{"formula": "CrVO4-type InPO4", "case": "Si atom occupying an In lattice site (Si_{In}), 1-in-6 replacement", "xc": "r2SCAN-L", "remark": "doubtful: it includes the strain energy of another functional's geometry", "substitution energy E_sub [eV]": 1.4}
{"formula": "Ga6AlP4As3", "sg": "Imm2", "case": "Ge substituting for P (site 2 of 4), 1 in 8", "xc": "DFT-PBEsol", "substitution energy E_sub [eV]": 1.4}